DFT results

SrFe2O4·H2O in Cm by r2SCAN+rVV10 => crystallographic density Dx 4.44 g cm⁻³, cohesion energy 4.89 eV per atom
orthorhombic CsSe5Ta in #20, non-spin-polarized by r2SCAN+rVV10 => crystallographic density Dx 4.27 g cm⁻³, cohesion energy 3.93 eV per atom
SrCaFe2O5 in Pmc21 by r2SCAN meta-GGA => crystallographic density Dx 4.56 g cm⁻³, E_hull (compound itself excluded from the hull) 2 meV/atom, cohesion energy 5.45 eV per atom
ThCr2Si2-type Co2PuSi2 by r2SCAN meta-GGA => crystallographic density Dx 9.47 g cm⁻³, E_hull (compound itself excluded from the hull) -102 meV/atom, cohesion energy 5.04 eV per atom, electronic DOS g(EF) 0.28 per eV per atom
triclinic MgMoO4·H2O in #2 by r2SCAN meta-GGA => crystallographic density Dx 3.17 g cm⁻³, E_hull (compound itself excluded from the hull) -11 meV/atom, cohesion energy 4.93 eV per atom
hexagonal B6HfTaTi in #183 by r2SCAN meta-GGA => crystallographic density Dx 9.52 g cm⁻³, E_hull (compound itself excluded from the hull) 12 meV/atom, cohesion energy 7.20 eV per atom, electronic DOS g(EF) 0.21 per eV per atom
wurtzite InSb by r2SCAN meta-GGA => crystallographic density Dx 5.58 g cm⁻³, E_hull (compound itself excluded from the hull) 10 meV/atom, electronic DOS g(EF) 0.00 per eV per atom [observed: InSb (cubic, F-43m): density 5.78 g/cm³]
tetragonal Ba2CoO6Sb in #123 by r2SCAN meta-GGA => crystallographic density Dx 6.88 g cm⁻³, E_hull (compound itself excluded from the hull) 32 meV/atom, cohesion energy 5.03 eV per atom
hexagonal BaPdRhZn3 in #187 by r2SCAN meta-GGA => crystallographic density Dx 7.83 g cm⁻³, cohesion energy 3.11 eV per atom, electronic DOS g(EF) 0.42 per eV per atom
cubic Cl6Rb2Se in #225 by r2SCAN+rVV10 => crystallographic density Dx 3.15 g cm⁻³, E_hull (compound itself excluded from the hull) -103 meV/atom, cohesion energy 2.77 eV per atom [observed: density 3.07 g/cm³ (cubic I1_1)]
monoclinic FeMnN4Si2 in #4 by r2SCAN meta-GGA => crystallographic density Dx 4.40 g cm⁻³, E_hull (compound itself excluded from the hull) 36 meV/atom, cohesion energy 5.43 eV per atom
orthorhombic AgCa2LiSr in #38 by r2SCAN meta-GGA => crystallographic density Dx 2.75 g cm⁻³, E_hull (compound itself excluded from the hull) 23 meV/atom, cohesion energy 2.20 eV per atom, electronic DOS g(EF) 0.88 per eV per atom
orthorhombic As2InK2Na in #72 by r2SCAN+rVV10 => crystallographic density Dx 3.53 g cm⁻³, E_hull (compound itself excluded from the hull) 8 meV/atom, cohesion energy 2.61 eV per atom [observed: As2InK2Na (orthorhombic): density 3.461 g/cm³ (calculated from X-ray cell)]
cubic BBiSc3 in #221 by DFT (PBE) => crystallographic density Dx 5.73 g cm⁻³, E_hull (compound itself excluded from the hull) 12 meV/atom, cohesion energy 4.81 eV per atom, electronic DOS g(EF) 0.60 per eV per atom
hexagonal B2Mn3Y in #191 by r2SCAN meta-GGA => crystallographic density Dx 6.21 g cm⁻³, cohesion energy 4.68 eV per atom, electronic DOS g(EF) 0.576 per eV per atom
orthorhombic BC2NaO6 in #20 by r2SCAN meta-GGA => crystallographic density Dx 2.20 g cm⁻³, E_hull (compound itself excluded from the hull) 5 meV/atom, cohesion energy 5.77 eV per atom